Simulation summary

Compound	Space group	Case	Theory	Remark	Result
polar orthorhombic (Pca21) Hf0.5Zr0.5O2 with uncompensated vacancies on 1.56% of the O sites	-	stress-free, one quasi-random Hf16Zr16O63 cell	r2SCAN meta-GGA	not checked against measurements	lattice parameter a 5.264 Å; lattice constant b 5.052 Å; lattice constant c 5.070 Å
an adlayer of SiF on Si-terminated PtSi(011) (axes b < a < c)	-	1.58 nm² cell	rev-vdW-DF2	lies above a mixture of thinner and denser layers in rev-vdW-DF2	work function at an adsorbate density of 5.1 nm⁻² 5.73 eV; q_Bader per adsorbate (average, 5.1 nm⁻²) 0.25 e
bare CoSi2(111), ending in a Si-Co-Si trilayer	-	Cl atom (bonded to Ti, and to Si of the surface; one of 2 alike) of intact adsorbed TiCl4, coverage 0.91 per nm²	r2SCAN ΔSCF on r2SCAN+rVV10 geometries	its lab check passed, but had no case like this; at best metastable, as a reacted form is lower	Cl 2p3/2 binding energy (referenced to the Fermi level, calibrated to one measured line) 198.76 eV
vacant O site in amorphous Ga–Zn oxide (Ga:Zn = 1:5)	-	150-atom cell, configuration 6	HISS + transition-state theory with r2SCAN prefactors	a learned potential made the glass; not checked against measurements; corrected for the glass's own relaxation	log10 D (cm²/s) at 100 °C, q = +2 -19.9; log10 D (cm²/s) at 200 °C, q = +2 -15.9; log10 D (cm²/s) at 300 °C, q = +2 -13.3; log10 D (cm²/s) at 400 °C, q = +2 -11.4
4H-SiC	P6₃mc, no. 186	As(Si)–Nᵢ, 4H polytype, charge +1, spin 1/2, on the quasi-cubic site of Si, about C1 symmetry, nucleus: C with 1 N at 1.35 Å, 1 Si at 1.80 Å and 1 As at 1.84 Å, with the most spin	PBEsol on HSE06 geometries	-	¹³C isotropic hyperfine parameter a_iso 51.8 MHz; dipolar ¹³C hyperfine coupling constant T (A∥ = a_iso + 2T) 58.9 MHz; Voronoi atomic spin population ρ 0.599 electrons
gas-phase reaction ScCp2(OSiMe3) → ScCp2 + OSiMe3	-	-	ωB97M-V//PBE0-D3(BJ)	not checked against measurements; unsure, as CCSD(T) disagrees	bond dissociation enthalpy, ΔH_298 510.8 kJ mol⁻¹; Gibbs energy change on reaction at 298 K and 1 bar 453 kJ mol⁻¹; Gibbs energy change on reaction at 500 K and 1 bar 412 kJ mol⁻¹; Gibbs energy change on reaction at 700 K and 1 bar 372 kJ mol⁻¹
single Ta atom adsorbed on monolayer WS₂	-	unreacted adsorbed state	rev-vdW-DF2	the same calculation in r2SCAN+rVV10 missed its lab check	energy required to remove the adatom from the surface to vacuum as a free atom 2.24 eV
bare Al(111)	-	etch step ClF3(g) → Cl (on 1 Al) + 2 F (each on 1 Al) + F (on 2 Al) (ClF3 breaking its Cl-F bond), 1.10 nm² cell	rev-vdW-DF2//r2SCAN+rVV10	not checked against measurements	reaction energy relative to the separated reactants -11.75 eV